Computed values

At the r²SCAN level, the (01-12) facet of B6O12Te (space group R-3) shows an ionization potential (IP) of 8.56 eV.

According to r²SCAN+rVV10, CsAg3Hg2SnAs4Te2Se10 (space group C2) has a volumetric mass density of 5.75 g/cm3, a formation energy ΔEcp relative to the most competing phases of 25 meV atom⁻¹ and an E_coh per atom of 2.86 eV/atom.

At the r²SCAN level, Y2ZrN3 (space group C2/m) shows a difference in %R between polarizations (λ = 555 nm) of 1 points.

According to r²SCAN+rVV10, Na5Ca2N (space group R-3m) has a V/N of 31.1 A^3/atom.